Simulation summary

With HSE, we obtain for Cr₄Cu₃S₈ in R3m a computed electronic band gap of 0.00 eV.
Calculations on PmBa₂SbO₆ in Fm-3m with r²SCAN yield a number of 5p electrons per antimony atom in filled states of 1.1, a centroid of the occupied Sb 5p PDOS (E_VBM = 0) of -3.87 eV, a number of 2p electrons per oxygen atom in filled states of 5.1 and a centroid of the occupied O 2p PDOS (E_VBM = 0) of -1.58 eV.
Calculations on NiHg₄F₁₀ in C2/m with r2SCAN+U yield an avg. Bader charge (Hg) of 1.37 e, an avg. Bader charge (Ni) of 1.53 e and an avg. Bader charge (F) of -0.70 e.
With r²SCAN, we obtain for GaAu₄La₂Si₃ in P-4m2 a number of 4s electrons per gallium atom in filled states of 1.3, a band center ε_4s − EF of occupied Ga states of -6.62 eV, a number of 4p electrons per gallium atom in filled states of 2.2, a band center ε_4p − EF of occupied Ga states of -3.60 eV, a number of 3p electrons per silicon atom in filled states of 3.0 and a band center ε_3p − EF of occupied Si states of -3.62 eV.
With r²SCAN, we obtain for Sr4RhTi3O12 in C2/m a main component Vzz of the EFG tensor at Sr of -1.23 ×10²¹ V/m², an asymmetry parameter η of the Sr EFG tensor of 0.44, a Sr NQCC (absolute value) of 9.10 MHz, a position of the highest-frequency peak in the strontium NQR spectrum of 1.49 MHz, a main component Vzz of the EFG tensor at Rh of 7.88 ×10²¹ V/m² and an asymmetry parameter η of the Rh EFG tensor of 0.87.
With r²SCAN, we obtain for ordered Sr₀.₇₅Ca₀.₂₅Zn₂ in R3m an avg. Bader charge (Sr) of 1.22 e, an avg. Bader charge (Ca) of 1.30 e and an avg. Bader charge (Zn) of -0.62 e.
With r2SCAN+rVV10, we obtain for Sn₃Te₂Se in C2/c a ratio of bulk modulus to shear modulus of 1.65, a longitudinal wave speed cL of 3.70 km/s, a transverse acoustic velocity of 2.14 km/s, a mean sound velocity vm of 2.38 km/s, a Debye temp. of 228 K and a lower limit of lattice thermal conductivity of 0.46 W/(m·K).
Calculations on Al₅Rh₄Zr in P4/mmm with r²SCAN yield a stiffness matrix element C11 of 316 GPa, a stiffness matrix element C12 of 111 GPa, a stiffness matrix element C13 of 130 GPa, a stiffness matrix element C33 of 249 GPa, a stiffness matrix element C44 of 121 GPa and a stiffness matrix element C66 of 101 GPa.